DFT results

Formula; Space group; Functional; ρ_calc [g/cm3]; Signed distance to the hull of all other phases (positive above) [meV/atom]; Crystal binding energy relative to isolated atoms [eV per atom]; DOS at the Fermi level [per eV per atom]
Ca2Rh2Al; No. 71; DFT (r2SCAN); 5.09; 5; 4.40; 0.42